Task: estimate the HSE06 ΔSCF on r2SCAN geometries result for an As-on-Ga antisite defect neighboring B incorporated on the Ga sublattice in GaAs (charge 0, atom: As with 4 As at 2.53 to 2.67 Å, part of the defect) (remark: such values missed their lab check; one k-point can split like atoms by about 0.3 eV).
Answer: ΔEB(As 3d) relative to the perfect crystal 0.88 eV